HSE06-D3(BJ)//r2SCAN+rVV10 predicts that the reaction O-H* + O-W(NtBu)2(NMe2)* → (O)2W(NtBu)2* + HNMe2 (later ligand exchange; following O-H* + W(NtBu)2(NMe2)2 → O-W(NtBu)2(NMe2)* + HNMe2; the grafted W is bonded to one O and two OH of the surface) on hydroxylated α-Al$_{2}$O$_{3}$(0001), with 15.3 bridging OH per nm² (in-plane supercell area of 1.37 nm²) (remark: r2SCAN+rVV10 missed its lab check on barriers; other bonds change too; the path ends above the lowest product, and the step's own rise may be far lower) has an overall barrier (largest rise from any state to a later one, desorption included) of 1.49 eV.